CrRh intermetallic (No. 65), (100)-oriented surface, 8.6 Å thick / mBEEF / average DOS within approximately ±0.2 eV of the Fermi level: 1.354 states/eV per atom
Ti₂SbTe₂ (No. 166), 2D form, number of layers: 3 / DFT (LDA) / average DOS within approximately ±0.2 eV of the Fermi level: 0.688 states/eV per atom